Computed values

According to optPBE-vdW, MnAu3(0001) in No. 194 (11.7 Å thick film) (remark: not the ground state; doubtful: it includes the strain energy of another functional's geometry) has a surface formation energy of 0.9 J/m2.
At the SCAN level, I_Br (site 2 of 2) in Cs2TaSBr5 in No. 107 (1 in every 20 substituted) (remark: doubtful: it includes the strain energy of another functional's geometry) shows a substitution energy E_sub of 0.7 eV.
According to GGA-PBEsol, In3Al2N4As in No. 160 has a stiffness matrix element C33 of 239.1 GPa, a stiffness matrix element C44 of 37.09 GPa, a ν_VRH of 0.344, a calculated Vickers hardness (empirical relation) of 6.475 GPa, a polycrystalline P-wave velocity of 5.643 km s⁻¹ and a polycrystalline transverse sound velocity of 2.755 km s⁻¹.
According to r²SCAN, AlSb in Pa-3 has a calculated largest energy gap near the Fermi level of 0.313 eV and a calculated energy gap between occupied and unoccupied states of 0.313 eV. Measurements on AlSb (F-43m) find a band gap of 1.6 eV (300 K).
According to r²SCAN+SOC, N_Te (3-fold site) in Chevrel-phase Mo3Te4 (1 in every 16 substituted) has a substitution energy E_sub of 1.0 eV.
According to r²SCAN, a (001)-oriented film of PtCu4 (ca. 7 Å thick) has a workfunction of 4.8 eV.
According to SevenNet-0 (machine-learned potential), PdPtIn2F12 in No. 12 (remark: doubtful: it includes the strain energy of another functional's geometry) has a formation enthalpy of -1.7 eV/atom.
At the HISS level, Zr6Ti12O(11-20) in No. 166 (9.0 Å thick film) shows a calculated electronic band gap of 0.0 eV.
According to optPBE-vdW, Cd_Ga (next to 6 Ga, 1 Pd and 7 Ru) in Ru5PdGa6 in No. 12 (1 in every 12 substituted) (remark: doubtful: it includes the strain energy of another functional's geometry) has a substitution energy E_sub of 1.6 eV.
According to r²SCAN, MoInO4(010) in No. 65 (6.8 Å thick film) has a surface formation energy of 0.7 J/m2.
According to PBEsol+DMFT, P_N in CaCo2B2N in No. 139 (1 in every 5 substituted) has a max. long-lived d moment (PM state) of 0.374 Bohr magnetons and a largest unscreened (instantaneous) d-shell local moment of 1.433 Bohr magnetons.
At the r²SCAN level, Zn_i^{0} in Cd3ZnS4 in No. 160 (32-site supercell, all Δμ = 0 relative to the elemental phases) shows an E_f of 2.8 eV.